- Zr2CdZn6 (space group P6/mmm): r2SCAN meta-GGA ΔH$_f$ -0.2 eV atom⁻¹